DFT results

Task: estimate the HISS result for Mn at the Ge position in Hf3Ge2 (P4/mbm, #127) (site fraction 1/12).
Answer: electronic DOS in a window of about ±0.4 eV centered on the Fermi energy 0.463 states/eV per atom, degree of spin polarisation around EF 8.23 % and maximum spin magnetic moment on a single atom 4.063 Bohr magnetons

Q: What does vdW-DF3-opt2 give for Ga substituting for Ti in A15 Ti3Ir (Pm-3n) (1 in 24)?
A: The electronic DOS in a window of about ±0.4 eV centered on the Fermi energy is 1.274 states/eV per atom.

Task: estimate the AM05 result for Pt at the Au position in NbAu2 (P6/mmm, #191) (3.12% Pt substitution) (remark: doubtful: the cells may differ in a second way, such as a distortion that only some of them made, so their differences needn't come from the stated change).
Answer: electronic DOS in a window of about ±0.4 eV centered on the Fermi energy 0.371 states/eV per atom

Q: What does HISS give for Zr3Co2Cu3 (P31m)?
A: The electronic DOS in a window of about ±0.4 eV centered on the Fermi energy is 0.543 states/eV per atom.

Q: What does AM05 give for a neutral Ti-on-Sn antisite in Ti4AlSnC2 (P-6m2, #187) (32-atom simulation cell)?
A: The electronic DOS in a window of about ±0.4 eV centered on the Fermi energy is 0.571 states/eV per atom.

Q: What does OFR2 give for CaMnNiP2 (I-4m2)?
A: The electronic DOS in a window of about ±0.4 eV centered on the Fermi energy is 0.581 states/eV per atom.

Task: estimate the SG4 result for Sr2PdGa10 (I4/mmm, #139) (remark: doubtful).
Answer: electronic DOS in a window of about ±0.4 eV centered on the Fermi energy 0.278 states/eV per atom

Q: What does OFR2 give for a neutral Sr interstitial in Sr4RuFeO8 (Cmmm, #65) (28-atom simulation cell)?
A: The electronic DOS in a window of about ±0.4 eV centered on the Fermi energy is 0.245 states/eV per atom, the degree of spin polarisation around EF is -71.06 %, the total magnetization of the cell is 14 Bohr magnetons and the maximum spin magnetic moment on a single atom is 3.799 Bohr magnetons.